Computed values

## KU₂O₆ (space group P4mm)
r²SCAN+U results
calculated energy gap: 1.5 eV

## Sc₆Ga₂B (space group Fm-3m)
DFT (r2SCAN) results
magnetization M: 0.0 μ_B/atom

## Ni₂TaSi (space group P6₃mc)
DFT (r2SCAN) results
formation energy per atom: -0.5 eV atom⁻¹

## TlFeO2 (space group P21)
r²SCAN+rVV10 results
highest magnetic moment on any atom: 3.51 Bohr magnetons
μ_0M_s: 0.00 T
energy gain of the FM state over the most stable alternative spin configuration: -389 meV per magnetic atom

## PdGeS₃ (space group C2/m)
HSE06 with spin-orbit coupling results
offset of the lowest direct bandgap above the fundamental bandgap (HSE06 hybrid functional with spin–orbit interaction): 0.24 eV
Eg(HSE06) − Eg(HSE06+SOC): 0.00 eV

## BiFe3O6 (space group Pc)
r²SCAN+U results
cell volume per atom: 11 Å3/atom

## MgZn₂Se₃ (space group Cc)
DFT (r2SCAN) results
bulk modulus B: 59 GPa

## Ca₅LaCo₆N₆ (space group C222), (001)-oriented surface
DFT (r2SCAN) results
specific surface energy: 1.3 J m-2